DFT results

Calculations on YTiAsO<sub>6</sub> (P312) with r2SCAN+U+rVV10 yield a theoretical band gap of 3.33 eV.

Calculations on Y<sub>4</sub>Zr<sub>3</sub>O<sub>12</sub> (P-1) with hybrid DFT (HSE06) yield a theoretical band gap of 5.83 eV.

Calculations on SrPtS2 (Cmcm) with hybrid DFT (HSE06) yield a theoretical band gap of 1.25 eV.

Calculations on NaNbO3 (Fd-3m) with DD-r2SCANH with spin-orbit coupling yield a theoretical band gap of 4.89 eV. In the lab, NaNbO3 (Pbcm) shows a band gap of 3.48 eV.

With DFT (r2SCAN), we obtain for Cr2Ga3Si (P4/mmm) a theoretical band gap of 0.00 eV.

Calculations on TiSi<sub>2</sub>O<sub>5</sub> (P-1) with DFT (r2SCAN) yield a theoretical band gap of 0.67 eV.

Calculations on LaHfNbO<sub>5</sub> (Pbam) with DFT (r2SCAN) yield a theoretical band gap of 0.24 eV.

Calculations on Li<sub>2</sub>Ti<sub>2</sub>VN<sub>5</sub> (P2<sub>1</sub>/c) with DFT (r2SCAN) yield a theoretical band gap of 1.07 eV.

With DFT (r2SCAN), we obtain for SrSc<sub>2</sub>IrO<sub>6</sub> (Pnma) a theoretical band gap of 0.42 eV.

Calculations on Sr<sub>3</sub>Al<sub>5</sub>P (Amm2) with DFT (r2SCAN) yield a theoretical band gap of 0.00 eV.

Calculations on clinopyroxene ZnSiO3 (C2/c) with hybrid DFT (HSE06) yield a theoretical band gap of 5.55 eV.

Calculations on Fe<sub>4</sub>Co<sub>3</sub>Ni (P2/m) with DFT (r2SCAN) yield a theoretical band gap of 0.00 eV.

Calculations on Ti<sub>4</sub>Nb<sub>3</sub>Sn (Im-3m) with DFT (r2SCAN) yield a theoretical band gap of 0.00 eV.

With hybrid DFT (HSE06), we obtain for Li<sub>2</sub>Be<sub>4</sub>SiP<sub>2</sub> (I4/mmm) a theoretical band gap of 0.80 eV.

With hybrid DFT (HSE06), we obtain for Fr5InTe4 (P-42m) a theoretical band gap of 2.00 eV.

With r2SCAN+U, we obtain for LaNi<sub>2</sub>NO<sub>5</sub> (C2/m) a theoretical band gap of 0.00 eV.

Calculations on SrSn3 (P-3m1) (no spin) with r2SCAN+rVV10 yield a theoretical band gap of 0.00 eV.

With DFT (r2SCAN), we obtain for Ta<sub>6</sub>Nb<sub>5</sub>Ir (Immm) a theoretical band gap of 0.00 eV.

Calculations on Sr3MgGeP4 (Pnna) with DFT (r2SCAN) yield a theoretical band gap of 1.46 eV.

Calculations on Ge<sub>2</sub>MoN<sub>4</sub> (P2<sub>1</sub>/m) with DFT (r2SCAN) yield a theoretical band gap of 0.00 eV.

Calculations on Zn2Ni2O5 (C2/m) with r2SCAN+U yield a theoretical band gap of 0.81 eV.

Calculations on BaSn2AsN (C2221) with DFT (r2SCAN) yield a theoretical band gap of 0.39 eV.

Calculations on AgZn5C3 (P6mm) with DFT (r2SCAN) yield a theoretical band gap of 0.00 eV.

With hybrid DFT (HSE06), we obtain for LiLa<sub>2</sub>Cr<sub>3</sub>O<sub>6</sub>(CO<sub>3</sub>)<sub>2</sub> (P-1) a theoretical band gap of 4.59 eV.